| Crystal | Space group | Case | Functional | Remark | Result |
|---|---|---|---|---|---|
| wurtzite AlN | P63mc | C on N's site next to O on N's site | DFT-r2SCAN | - | metastable transition level ε(1-/2-) measured from the VBM 4.99 eV |
| hexagonal GeO2 | - | F_O | PBE0 | - | metastable transition level ε(1+/0) measured from the VBM 5.09 eV; metastable transition level ε(0/1-) measured from the VBM 4.19 eV |
| HfZrO4 | Pc | F on O's site next to a vacancy of O, an ordered alloy | DFT-HSE06 | - | metastable transition level ε(0/1-) measured from the VBM 5.09 eV; metastable transition level ε(0/1-) measured down from the CBM 0.49 eV; metastable transition level ε(1-/2-) measured from the VBM 5.08 eV; metastable transition level ε(1-/2-) measured down from the CBM 0.50 eV; metastable transition level ε(2-/3-) measured from the VBM 5.09 eV; metastable transition level ε(2-/3-) measured down from the CBM 0.50 eV |
| hexagonal La2O3 | P-3m1 | Ge on La's site next to N on O's site | DFT-HSE06 | Ge_La–N_O(+8) may not be converged | metastable transition level ε(8+/7+) measured from the VBM 1.10 eV; metastable transition level ε(8+/7+) measured down from the CBM 4.21 eV |
| bixbyite In2O3 | - | C_O-Mg_In associate | DFT-HSE06 | C_O–Mg_In(+5) may not be converged | metastable transition level ε(5+/4+) measured from the VBM 2.22 eV; metastable transition level ε(5+/4+) measured down from the CBM 0.38 eV |
| monoclinic HfO2 | - | W_Hf-Va_Hf associate | DFT-HSE06 | the host may rearrange around W_Hf–v_Hf(+1); the host may rearrange around W_Hf–v_Hf(0); W_Hf–v_Hf can rearrange into a lower defect | metastable transition level ε(1+/0) measured from the VBM 1.81 eV; metastable transition level ε(1+/0) measured down from the CBM 3.88 eV |
| 4H-SiC | P6_3mc, no. 186 | N_C-H_i associate | DFT-HSE06 | - | metastable transition level ε(2+/1+) measured from the VBM 1.89 eV; metastable transition level ε(2+/1+) measured down from the CBM 1.25 eV; metastable transition level ε(1+/0) measured from the VBM 0.47 eV; metastable transition level ε(1+/0) measured down from the CBM 2.67 eV |
| theta-Al2O3 | - | F_O-Hf_Al associate | PBE0 | - | metastable transition level ε(2+/1+) measured from the VBM 5.29 eV; metastable transition level ε(1+/0) measured from the VBM 5.16 eV |